Simulation summary

| Crystal | Symmetry | System | Method | Remark | Result |
|---|---|---|---|---|---|
| hexagonal N2Sc3Tl | P6_3/mmc, No. 194 | temperature: 300, mass of: Tl, mass: 27.0 | Boltzmann equation in the hybrid HSE06, with Tl's mass set to 27 | without scattering by electrons; metallic, and in good metals electrons carry most of the heat; the lattice part leaves out scattering by electrons, so may be too high | average κL at room temperature (HSE06 BTE, one element's mass modified) 21.89 W m-1 K-1; largest principal value of the HSE06 BTE lattice thermal conductivity tensor at room temperature after mass substitution on one element 27.78 W m-1 K-1; HSE06 Boltzmann-transport lattice thermal conductivity κl along the poorest-conducting direction at room temperature after mass substitution on one element 10.11 W m-1 K-1; κph along the most conductive direction divided by κph along the least conductive at room temperature (Peierls–Boltzmann equation, HSE06, one element's mass artificially changed) 2.75; average κL without isotope scattering at room temperature (HSE06 BTE, one element's mass modified) 21.94 W m-1 K-1; HSE06 phonon BTE thermal conductivity in the a direction at room temperature with a modified mass for one atomic species 27.78 W m-1 K-1 |
| orthorhombic N4PbSiZn2 | Pmn2_1, No. 31 | temperature: 300, mass of: Pb, mass: 118.7 | Boltzmann equation in the hybrid HSE06, with Pb's mass set to 118.7 | - | average κL at room temperature (HSE06 BTE, one element's mass modified) 31.49 W m-1 K-1; largest principal value of the HSE06 BTE lattice thermal conductivity tensor at room temperature after mass substitution on one element 34.00 W m-1 K-1; HSE06 Boltzmann-transport lattice thermal conductivity κl along the poorest-conducting direction at room temperature after mass substitution on one element 26.64 W m-1 K-1; κph along the most conductive direction divided by κph along the least conductive at room temperature (Peierls–Boltzmann equation, HSE06, one element's mass artificially changed) 1.28; average κL without isotope scattering at room temperature (HSE06 BTE, one element's mass modified) 32.50 W m-1 K-1; average phonon linewidth-to-frequency ratio at room temperature from the HSE06 Boltzmann transport equation with the mass of one element altered 0.76 % |
| orthorhombic CdN2Si | Pna2_1, No. 33 | temperature: 300, mass of: Cd, mass: 24.3 | Boltzmann equation in the hybrid HSE06, with Cd's mass set to 24.3 | - | average κL at room temperature (HSE06 BTE, one element's mass modified) 42.17 W m-1 K-1; largest principal value of the HSE06 BTE lattice thermal conductivity tensor at room temperature after mass substitution on one element 44.50 W m-1 K-1; HSE06 Boltzmann-transport lattice thermal conductivity κl along the poorest-conducting direction at room temperature after mass substitution on one element 37.58 W m-1 K-1; κph along the most conductive direction divided by κph along the least conductive at room temperature (Peierls–Boltzmann equation, HSE06, one element's mass artificially changed) 1.18; average κL without isotope scattering at room temperature (HSE06 BTE, one element's mass modified) 42.72 W m-1 K-1; average phonon linewidth-to-frequency ratio at room temperature from the HSE06 Boltzmann transport equation with the mass of one element altered 0.58 % |
| tetragonal BeP4Si2Zn | I-42m, No. 121 | temperature: 300, mass of: Zn, mass: 40.0 | Boltzmann equation in the hybrid HSE06, with Zn's mass set to 40 | - | average κL at room temperature (HSE06 BTE, one element's mass modified) 63.29 W m-1 K-1; largest principal value of the HSE06 BTE lattice thermal conductivity tensor at room temperature after mass substitution on one element 66.45 W m-1 K-1; HSE06 Boltzmann-transport lattice thermal conductivity κl along the poorest-conducting direction at room temperature after mass substitution on one element 56.98 W m-1 K-1; κph along the most conductive direction divided by κph along the least conductive at room temperature (Peierls–Boltzmann equation, HSE06, one element's mass artificially changed) 1.17; average κL without isotope scattering at room temperature (HSE06 BTE, one element's mass modified) 66.02 W m-1 K-1; average phonon linewidth-to-frequency ratio at room temperature from the HSE06 Boltzmann transport equation with the mass of one element altered 0.35 % |
| Ca2Ni3O8 | C2/m | temperature: 300, mass of: Ca, mass: 300.0 | Boltzmann equation in the hybrid HSE06, with Ca's mass set to 300 | - | average κL at room temperature (HSE06 BTE, one element's mass modified) 12.08 W m-1 K-1; largest principal value of the HSE06 BTE lattice thermal conductivity tensor at room temperature after mass substitution on one element 14.40 W m-1 K-1; HSE06 Boltzmann-transport lattice thermal conductivity κl along the poorest-conducting direction at room temperature after mass substitution on one element 9.67 W m-1 K-1; κph along the most conductive direction divided by κph along the least conductive at room temperature (Peierls–Boltzmann equation, HSE06, one element's mass artificially changed) 1.49; average κL without isotope scattering at room temperature (HSE06 BTE, one element's mass modified) 12.60 W m-1 K-1; average phonon linewidth-to-frequency ratio at room temperature from the HSE06 Boltzmann transport equation with the mass of one element altered 0.76 % |
| AgHf4N3 | R-3m | temperature: 300, mass of: N, mass: 56.0 | Boltzmann equation in the hybrid HSE06, with N's mass set to 56 | without scattering by electrons; metallic, and in good metals electrons carry most of the heat; the lattice part leaves out scattering by electrons, so may be too high | average κL at room temperature (HSE06 BTE, one element's mass modified) 5.11 W m-1 K-1; largest principal value of the HSE06 BTE lattice thermal conductivity tensor at room temperature after mass substitution on one element 6.51 W m-1 K-1; HSE06 Boltzmann-transport lattice thermal conductivity κl along the poorest-conducting direction at room temperature after mass substitution on one element 2.32 W m-1 K-1; κph along the most conductive direction divided by κph along the least conductive at room temperature (Peierls–Boltzmann equation, HSE06, one element's mass artificially changed) 2.81; average κL without isotope scattering at room temperature (HSE06 BTE, one element's mass modified) 5.16 W m-1 K-1; HSE06 phonon BTE thermal conductivity in the a direction at room temperature with a modified mass for one atomic species 6.51 W m-1 K-1 |
| tetragonal HgK2SiTe4 | I-42m, No. 121 | temperature: 300, mass of: Si, mass: 73.0 | Boltzmann equation in the hybrid HSE06, with Si's mass set to 73 | - | average κL at room temperature (HSE06 BTE, one element's mass modified) 0.55 W m-1 K-1; largest principal value of the HSE06 BTE lattice thermal conductivity tensor at room temperature after mass substitution on one element 0.96 W m-1 K-1; HSE06 Boltzmann-transport lattice thermal conductivity κl along the poorest-conducting direction at room temperature after mass substitution on one element 0.34 W m-1 K-1; κph along the most conductive direction divided by κph along the least conductive at room temperature (Peierls–Boltzmann equation, HSE06, one element's mass artificially changed) 2.81; average κL without isotope scattering at room temperature (HSE06 BTE, one element's mass modified) 0.55 W m-1 K-1; average phonon linewidth-to-frequency ratio at room temperature from the HSE06 Boltzmann transport equation with the mass of one element altered 6.68 % |
| chalcopyrite ZnSiAs2 | I-42d | temperature: 300, grain: 20, mass of: Zn, mass: 9.0 | Boltzmann equation in the hybrid HSE06, with Zn's mass set to 9 | - | average κL at room temperature (HSE06 BTE, one element's mass modified) 59.98 W m-1 K-1; largest principal value of the HSE06 BTE lattice thermal conductivity tensor at room temperature after mass substitution on one element 64.65 W m-1 K-1; HSE06 Boltzmann-transport lattice thermal conductivity κl along the poorest-conducting direction at room temperature after mass substitution on one element 57.64 W m-1 K-1; κph along the most conductive direction divided by κph along the least conductive at room temperature (Peierls–Boltzmann equation, HSE06, one element's mass artificially changed) 1.12; average κL without isotope scattering at room temperature (HSE06 BTE, one element's mass modified) 60.68 W m-1 K-1; average phonon linewidth-to-frequency ratio at room temperature from the HSE06 Boltzmann transport equation with the mass of one element altered 0.28 % |
| chalcopyrite magnesium silicon arsenide | - | temperature: 300, mass of: Si, mass: 116.2 | Boltzmann equation in the hybrid HSE06, with Si's mass set to 116.2 | - | average κL at room temperature (HSE06 BTE, one element's mass modified) 14.55 W m-1 K-1; largest principal value of the HSE06 BTE lattice thermal conductivity tensor at room temperature after mass substitution on one element 15.47 W m-1 K-1; HSE06 Boltzmann-transport lattice thermal conductivity κl along the poorest-conducting direction at room temperature after mass substitution on one element 14.09 W m-1 K-1; κph along the most conductive direction divided by κph along the least conductive at room temperature (Peierls–Boltzmann equation, HSE06, one element's mass artificially changed) 1.10; average κL without isotope scattering at room temperature (HSE06 BTE, one element's mass modified) 14.76 W m-1 K-1; average phonon linewidth-to-frequency ratio at room temperature from the HSE06 Boltzmann transport equation with the mass of one element altered 0.62 % |
| tetragonal ordered Mg0.2Hg0.8Te | I-4, No. 82 | temperature: 300, mass of: Mg, mass: 200.6 | Boltzmann equation in the hybrid HSE06, with Mg's mass set to 200.6 | - | average κL at room temperature (HSE06 BTE, one element's mass modified) 1.22 W m-1 K-1; largest principal value of the HSE06 BTE lattice thermal conductivity tensor at room temperature after mass substitution on one element 1.26 W m-1 K-1; HSE06 Boltzmann-transport lattice thermal conductivity κl along the poorest-conducting direction at room temperature after mass substitution on one element 1.15 W m-1 K-1; κph along the most conductive direction divided by κph along the least conductive at room temperature (Peierls–Boltzmann equation, HSE06, one element's mass artificially changed) 1.09; average κL without isotope scattering at room temperature (HSE06 BTE, one element's mass modified) 1.23 W m-1 K-1; average phonon linewidth-to-frequency ratio at room temperature from the HSE06 Boltzmann transport equation with the mass of one element altered 4.59 % |
| orthorhombic InN4SbZn2 | Pmn2_1, No. 31 | temperature: 300, mass of: Zn, mass: 24.3 | Boltzmann equation in the hybrid HSE06, with Zn's mass set to 24.3 | - | average κL at room temperature (HSE06 BTE, one element's mass modified) 45.62 W m-1 K-1; largest principal value of the HSE06 BTE lattice thermal conductivity tensor at room temperature after mass substitution on one element 55.99 W m-1 K-1; HSE06 Boltzmann-transport lattice thermal conductivity κl along the poorest-conducting direction at room temperature after mass substitution on one element 36.97 W m-1 K-1; κph along the most conductive direction divided by κph along the least conductive at room temperature (Peierls–Boltzmann equation, HSE06, one element's mass artificially changed) 1.51; average κL without isotope scattering at room temperature (HSE06 BTE, one element's mass modified) 46.36 W m-1 K-1; average phonon linewidth-to-frequency ratio at room temperature from the HSE06 Boltzmann transport equation with the mass of one element altered 0.61 % |
| orthorhombic BiGaMg2N4 | Pmn2_1, No. 31 | temperature: 300, mass of: Bi, mass: 74.9 | Boltzmann equation in the hybrid HSE06, with Bi's mass set to 74.9 | - | average κL at room temperature (HSE06 BTE, one element's mass modified) 58.51 W m-1 K-1; largest principal value of the HSE06 BTE lattice thermal conductivity tensor at room temperature after mass substitution on one element 69.82 W m-1 K-1; HSE06 Boltzmann-transport lattice thermal conductivity κl along the poorest-conducting direction at room temperature after mass substitution on one element 47.12 W m-1 K-1; κph along the most conductive direction divided by κph along the least conductive at room temperature (Peierls–Boltzmann equation, HSE06, one element's mass artificially changed) 1.48; average κL without isotope scattering at room temperature (HSE06 BTE, one element's mass modified) 61.00 W m-1 K-1; average phonon linewidth-to-frequency ratio at room temperature from the HSE06 Boltzmann transport equation with the mass of one element altered 0.42 % |